Calculated properties

| formula | space group | system | functional | workfunction [eV] |
|---|---|---|---|---|
| monoclinic Ba₃Ga₄Si₂ (2 0 1̄) surface | C2/m | terminated by Ga over Ba | DFT (r2SCAN) | 3.30 |